DFT results

FeRh4CuGa2 in P4/mmm by PBEsol => formation energy -0.41 eV/atom
BaIrSiO6 in P312 by HSE06 (remark: doubtful: it includes the strain energy of another functional's geometry) => formation energy -1.88 eV/atom
AlB6As7 in R3 by r²SCAN => elastic constant C33 300.3 GPa, elastic constant C44 100.5 GPa, Poisson's ratio (Hill average) 0.164, Vickers hardness (empirical estimate) 16.55 GPa, longitudinal speed of sound in a polycrystal 7.452 km/s, transverse speed of sound in a polycrystal 4.725 km/s
V4C2SnPb in #187 by MACE-MPA-0 (machine-learned potential) => bulk modulus 123 GPa
NiV2MoO6 in #146 by r²SCAN (remark: not the ground state; doubtful: it includes the strain energy of another functional's geometry) => formation energy -2.12 eV/atom
CuGaOSe in #156, pressure: 2.5 GPa by r²SCAN => lattice constant a 3.602 Å, lattice constant c 5.874 Å, density 5.744 g/cm³, mean distance to the nearest neighbour 2.021 Å, shortest distance from Se to its first shell of neighbours 2.351 Å, longest distance from Se to its first shell of neighbours 2.412 Å
Mo2RhNi8 in C2/m by MACE-MPA-0 (machine-learned potential) => lowest optical phonon at the zone centre (negative if imaginary) 122.3 cm⁻¹
C6H8As8S8 in #12, pressure: 3 GPa by rVV10 => computed band gap 0.00 eV